First-principles data

* ScCuSnS3 (space group P21/m): DFT (r2SCAN) mean electron mass 0.63 m_e
* rhombohedral CuAlSi$_2$O$_6$ (space group R32): DFT (PBEsol) mean electron mass 0.35 m_e
* RbSnAlF₆ (space group P1): hybrid DFT (HSE06) mean electron mass 1.02 m_e
* orthorhombic Ag$_2$SiS$_2$Te (space group Imm2): TASK mean electron mass 0.32 m_e
* tetragonal Rb$_3$AuBr$_2$ (space group I4/mmm): DFT (PBEsol) mean electron mass 0.51 m_e
* MgHgTe2 (space group Pmn21): DFT (LDA) mean electron mass 0.04 m_e
* tetragonal Zr$_3$Pt$_4$As$_4$ (space group I$\bar{4}$2m): HISS mean electron mass 0.32 m_e
* ZrRuTe (space group F-43m): DFT (PBEsol) mean electron mass 0.42 m_e
* triclinic Al$_2$Te$_2$S (space group P1): r2SCAN+D3(BJ) mean electron mass 0.44 m_e
* orthorhombic PbWO$_4$ (space group Cmcm): MS-B86bl (remark: doubtful) mean electron mass 0.59 m_e
* tetragonal AgGaSnS$_4$ (space group I$\bar{4}$): hybrid DFT (HSE06) mean electron mass 0.26 m_e
* orthorhombic Ga$_5$As$_3$Se$_3$ (space group Pmm2): DFT (r2SCAN) mean electron mass 0.11 m_e
* rhombohedral CaSc$_2$TiO$_6$ (space group R3): AM05 (remark: doubtful) mean electron mass 4.19 m_e
* tetragonal LiZnAsO$_4$ (space group I$\bar{4}$): TASK mean electron mass 0.56 m_e
* monoclinic Sc$_3$BiSe$_4$Te$_2$ (space group Cm): vdW-DF2 mean electron mass 0.87 m_e
* triclinic ZnGaAlSe$_3$Te (space group P1): DFT (PBEsol) mean electron mass 0.16 m_e
* tetragonal LiGaSe$_2$ (space group P$\bar{4}$m2): DFT (PBEsol) mean electron mass 0.16 m_e
* monoclinic Na$_3$Li$_5$S$_4$ (space group Pm): DFT (r2SCAN) mean electron mass 0.39 m_e
* orthorhombic CdBe$_2$S$_2$Se (space group C222): DFT (PBEsol) mean electron mass 0.28 m_e
* HfZrPtS6 (space group Cm): rVV10 mean electron mass 1.71 m_e
* monoclinic Sr$_2$Lu$_2$Cu$_2$Se$_3$S$_3$ (space group Cm): WC mean electron mass 0.56 m_e
* tetragonal Li$_2$PbGeTe$_4$ (space group I$\bar{4}$2m): DFT (PBEsol) (remark: doubtful: the gap is so narrow that the bands may be inverted) mean electron mass 0.34 m_e
* tetragonal AuInTe$_2$ (space group I$\bar{4}$2m): DFT (PBEsol) mean electron mass 0.23 m_e
* tetragonal LiTl$_4$F$_5$ (space group I4/m): r2SCAN+rVV10 mean electron mass 0.35 m_e